First-principles data

compound  space group  method  result
Pt3P2S8  P-3m1  a calculation of effective masses (r2SCAN on HSE06's structure, without spin-orbit coupling)  holes' distance to the next band at their edge 0.25 eV
ZrGeTe4  Cmc21  r²SCAN  holes' distance to the next band at their edge 0.20 eV
HfSiTe4  Cmc21  r²SCAN  holes' distance to the next band at their edge 0.28 eV
WBa2O5  Pnma  a calculation of effective masses (r2SCAN on HSE06's structure, without spin-orbit coupling)  holes' distance to the next band at their edge 0.08 eV
TaAlO3  C2/m  a calculation of effective masses (r2SCAN on HSE06's structure, without spin-orbit coupling)  holes' distance to the next band at their edge 1.61 eV
rock-salt barium oxide  -  a calculation of effective masses (r2SCAN on HSE06's structure, without spin-orbit coupling)  holes' distance to the next band at their edge 0.24 eV
BiAgRb2F6  Fm-3m  r²SCAN  holes' distance to the next band at their edge 0.57 eV
In2Ba3O5F2  I4/mmm  r²SCAN  holes' distance to the next band at their edge 0.00 eV; holes' least distance to the next band, among the states near their edge 0.00 eV; distance from the holes' edge to the other spin's 0.00 eV